Calculated properties

harmonic phonons in HSE06 (as a correction to r²SCAN's) gives RbCuS (P63/mmc) (element: Cu) a lowest HSE06 optical phonon frequency at Γ (negative if imaginary) of 59 cm-1, a highest Γ-point phonon frequency without LO-TO splitting (HSE06) of 225 cm-1, a HSE06-calculated lowest vibrational frequency among modes that double the unit cell (negative for an unstable mode) of 33 cm-1, a HSE06 most negative phonon frequency (0 if no imaginary modes) of 0 cm-1, a HSE06 maximum phonon frequency ω_max of 307 cm-1 and an average phonon frequency (HSE06) of 138 cm-1.
HSE06+D3 gives BiAsO3 (P21/c) a ΔHf of -1.26 eV per atom.
r2SCAN meta-GGA predicts that Sr4TaO6 (I4/mcm) has a mean atomic volume of 15.8 A^3/atom.
r²SCAN+U predicts that MgVO2 (P4/mmm) has a largest site-resolved magnetic moment of 2.18 μB, a volume magnetization μ0M of 0.00 T and an energy by which FM order is favored over the best competing order of -220.1 meV per magnetic atom.
r2SCAN meta-GGA gives TiGeO4 (P21/c) a ΔHf of -2.53 eV per atom.
HSE06+D3 predicts that InGeSe (P-3m1) has a ΔHf of -0.39 eV per atom.
a search for surface states (r²SCAN) gives CaSnN2 (Fd-3m) (face: (1 0 0)) a calculated energy range of the band gap covered by surface states of 0.52 eV, a calculated extent of occupied surface states into the band gap of 0.24 eV and a calculated extension of empty surface states into the gap from the conduction band edge of 0.29 eV.
r2SCAN meta-GGA predicts that Y4C7 (P21/c) has a phonon MFP at 50% of cumulative κL at 300 K from the Boltzmann transport equation with r2SCAN of 41.6 nm and a relative weight of four-phonon processes in the scattering of heat-conducting phonons at 300 K (r2SCAN Boltzmann transport) of 5.9 %.